| Crystal | Space group | Case | Functional | m_e* [mₑ] |
|---|---|---|---|---|
| ScAg₃As₂O₈ | No. 12 | +2.4% isotropic strain within the (100) plane | PBEsol | 0.37 |
| VS₂H | No. 160 | - | optB88-vdW | 0.97 |